First-principles data

r2SCAN predicts that a Ga atom (bonded to 5 O; to 4 O without the defect; 3.92 Å from the defect) at an O vacancy (charge +2; the missing O was bonded to 1 In and 2 Ga; nearest metals In at 1.9 Å, Ga at 2.0 Å, Ga at 2.6 Å, Ga at 2.7 Å and In at 3.3 Å) in a-InGaO (In:Ga = 1:5) (remark: such values missed their lab check; a learned potential made the glass; includes a lasting rearrangement of the glass) has a nuclear quadrupole coupling constant C_Q of ⁷¹Ga of -27.2 MHz and an EFG tensor asymmetry of 0.68.